Computed values

Ca2Cu2PAs (P-6m2) was studied in PBEsol (remark: without LO-TO splitting), where its ω_max(Γ) equals 279 1/cm.
Within SevenNet-0 (machine-learned potential), trigonal TlMgO6I (#149) (remark: without LO-TO splitting) is found to have an ω_max(Γ) of 637 1/cm.
Sc3HfSn2C2 (P3m1) was studied in PET-MAD-S 1.6 (machine-learned potential) (remark: without LO-TO splitting), where its ω_max(Γ) equals 521 1/cm.
Within EAM (force field), AgCu5 (Cmmm) (remark: without LO-TO splitting) is found to have an ω_max(Γ) of 241 1/cm.
Within PBEsol, trigonal Sn3Pb3S2Se4 (#164) (remark: without LO-TO splitting) is found to have an ω_max(Γ) of 225 1/cm.
Within PBEsol, rhombohedral Mo2W3Ta2 (#166) (remark: without LO-TO splitting) is found to have an ω_max(Γ) of 247 1/cm.
rhombohedral ZrSHCl (#160) was studied in PET-OMat-S+D3(BJ) (machine-learned potential) (remark: without LO-TO splitting), where its ω_max(Γ) equals 1355 1/cm.
Within MACE-MPA-0 (machine-learned potential), rhombohedral AuPtRh2Mg4 (#166) (remark: without LO-TO splitting) is found to have an ω_max(Γ) of 284 1/cm.
Ti4N3 (R-3m) was studied in MACE-MPA-0 (machine-learned potential) (remark: without LO-TO splitting), where its ω_max(Γ) equals 569 1/cm.
tetragonal Ag2BeI4 (#121) was studied in PBEsol (remark: without LO-TO splitting), where its ω_max(Γ) equals 435 1/cm.
Within MACE-MPA-0 (machine-learned potential), rhombohedral Cu5Rh (#155) (remark: without LO-TO splitting) is found to have an ω_max(Γ) of 239 1/cm.
orthorhombic WV2Si6 (#21) was studied in MACE-MPA-0 (machine-learned potential) (remark: without LO-TO splitting), where its ω_max(Γ) equals 423 1/cm.
tetragonal NbHf2CN2 (#107) was studied in PET-OMat-S (machine-learned potential) (remark: without LO-TO splitting), where its ω_max(Γ) equals 580 1/cm.
ZnIn8 (I4/mmm) was studied in PET-OMAD-S (machine-learned potential) (remark: without LO-TO splitting), where its ω_max(Γ) equals 105 1/cm.
Within MACE-MPA-0+D3(BJ) (machine-learned potential), PdSeI2 (P-1) (remark: without LO-TO splitting) is found to have an ω_max(Γ) of 206 1/cm.
tetragonal Al5CoTaTi3 (#99) was studied in PET-OMat-S (machine-learned potential) (remark: without LO-TO splitting), where its ω_max(Γ) equals 355 1/cm.